Simulation summary

silicon, substitutional palladium (Pd_Si), total magnetic moment 1 μB for q = +1 and 0 μB for q = 0
functional: HISS
remark: the spin is unsure; this method missed its lab check
trap level Et − Ev (+/0): 0.48 eV
trap depth Ec − Et (+/0): 0.94 eV
expt.: Si (Fd-3m): defect level above the valence band 0.3 eV (for Pd, donor, substitutional, activation energy), defect level above the valence band 0.31 eV (single crystal, for Pd, donor, substitutional, DLTS)

gaseous SnH2Me2, name: dihydridodimethyltin
functional: ωB97X-D3(BJ)
zero-point energy correction: 2.349 eV

C segregated at the Σ7 (321)[1̄11] symmetric tilt grain boundary in fcc Rh, 1 solute atom per 0.81 nm²
functional: DFT (r2SCAN)
remark: only its sign was checked against measurements; the host has moments that may be an artifact
ΔW_sep per solute atom (Rice-Wang), solute at the most stable site of either fracture surface, negative for embrittlement: -0.67 eV
change in ideal work of separation per area, solute in its most stable free-surface site on either side: -0.13 J/m²

amorphous InGaZnO_x (In/Ga/Zn molar ratio 10/1/1), O atom (bonded to 4 In; 2.99 Å from the defect) at an O vacancy holding two H (charge 0; as two H on metals; the missing O was bonded to 3 In and 1 Zn; nearest metals In at 2.1 Å, In at 2.2 Å, Zn at 2.3 Å, In at 3.1 Å and In at 3.2 Å)
functional: DFT (r2SCAN)
remark: not checked against measurements; a learned potential made the glass; with the core hole its sign may differ
initial-state oxygen 1s core-electron binding energy minus its mean value in the film without defects: -0.13 eV
O 1s binding energy shift without final-state effects, relative to the same atom in the absence of the defect: -0.02 eV

cubic strontium titanate (No. 221), substitutional tungsten on the strontium site (W_Sr)
functional: r2SCAN with HSE06 band edges + a polaron self-interaction correction
remark: a charge may not be stable; such peaks were too low in GaN
PL peak position for radiative hole capture by the +3 charge state: 1.65 eV

NH₃-mediated water attack that cleaves the Si–C bond of SiF₃-CH₃ (a molecular model of a low-κ organosilicate) in aqueous solution, explicit solvation by 3 further H2O, 1 mol dm⁻³ etchant, by an associative mechanism
functional: LC-ωPBE-D3(BJ)/SMD//B3LYP-D4
remark: this method missed its lab check
G(reactant complex) − G(separated reactants) at 25 °C: 31.6 kJ mol⁻¹
first transition-state free energy with respect to infinitely separated reactants (silicon–oxygen bond formation and hydrogen transfer, 25 °C): 39.3 kJ mol⁻¹
free energy ΔG of the reaction intermediate referenced to infinitely separated reactants (adduct, 25 °C): -13.1 kJ mol⁻¹
Gibbs energy of the second transition state relative to the separated reactants (Si-O forms, Si-C breaks and H transfer, 25 °C): 127.9 kJ/mol
Gibbs energy ΔG of the post-reactive complex relative to the reactants at infinite separation (25 °C): -114.7 kJ mol⁻¹

SrPd₂Bi₂ intermetallic (No. 11), after r2SCAN structural relaxation, unit cell with b < a < c
functional: HSE06 + Boltzmann transport with a constant mean free path
remark: the same calculation in r2SCAN missed its lab check; without dispersion, so weakly bound layers or chains may lie too far apart; so anisotropic that a polycrystal's value can lie far from the mean
effective carrier density derived from the magnitude of the averaged Hall coefficient at 295 K: 5.87 ×10²² cm⁻³
Hall-effect mobility at 295 K per nm of carrier mean free path: 0.539 cm²/(V s)

bare Ir(111) substrate, ordered monolayer of the carboxylic acid C19H38O2 (R-COOH → RCOO* + ½ H2, R = octadecyl), 2-molecule cell, 4.49 molecules/nm²
functional: rev-vdW-DF2
remark: this kind of calculation missed its lab check
ML thickness (top atom of uncoated substrate to top atom of film, leaving out H): 20.8 Å

InGaZnO4 (P2/m), interstitial H next to interstitial O, with its cations ordered, in its lowest form at each charge
functional: hybrid DFT (HSE06)
remark: it may have changed its form; not checked against measurements
Fermi level above EV at which the stable charge state changes between +1 and -1, with -2% biaxial strain in the (001) plane: 2.235 eV

W_Ga near the a-Al₂O₃/a-InGa₃Zn₂O₈ interface, d_int = 0.6 Å (in a-InGa₃Zn₂O₈, from interface #1)
functional: HISS
remark: one site in one model; one charge is only metastable; the glass itself may hold the carrier; includes a wider rearrangement of the stack; the same calculation in HSE06 missed its lab check
+3/+2 CTL referenced to the VBM of amorphous InGa₃Zn₂O₈: 3.95 eV
+3/+1 CTL referenced to the VBM of amorphous InGa₃Zn₂O₈: 3.91 eV
+2/+1 CTL referenced to the VBM of amorphous InGa₃Zn₂O₈: 3.86 eV

bare Ru(0001), Hf atom (in C11H13Hf; bonded to H and 11 C, and to 2 Ru of the surface) of reacted HfCp2Me2 (split into C11H13Hf (on Ru) and CH3 (on Ru)), coverage 0.99 per nm²
functional: r2SCAN ΔSCF on r2SCAN+rVV10 geometries
remark: its lab check passed, but had no case like this; its calibration, in a metal, may not carry over; other products may be lower; less sure for a transition metal in a compound
Hf 4f7/2 core-level binding energy (CLBE, Fermi-level reference, aligned to one measured peak): 15.58 eV

bare monoclinic HfO2(-111), Cl atom (bonded to 2 Hf of the surface) of reacted SiCl4 (split into Cl3Si (on Hf and O) and Cl (on Hf)), coverage 0.76 per nm²
functional: PBEsol ΔSCF on r2SCAN+rVV10 geometries
remark: its lab check passed, but had no case like this; other products may be lower
Cl 2p3/2 XPS binding energy referred to the vacuum level of the surface before adsorption and calibrated to a single measured peak: 203.54 eV